First-principles data

| crystal | symmetry | theory | result |
|---|---|---|---|
| CoIr6Al | P4/mmm, #123 | PBEsol+DMFT | maximum dynamically screened moment of a d shell in the paramagnetic state 0.408 μ_B; largest unscreened (instantaneous) d-shell local moment 1.546 μ_B; m*/m_band 1.219 |
| Rh4Co5 | I4/mmm, #139 | r²SCAN | net spin moment 1.51 μB per atom |
| Cu2CdGeS2Te2 | P1, #1 | PBEsol | E_form -0.22 eV/atom |
| HfTa3CN2 | Imm2, #44 | mBEEF | density of states N(E) averaged over approximately EF ± 0.2 eV 0.394 states/eV per atom |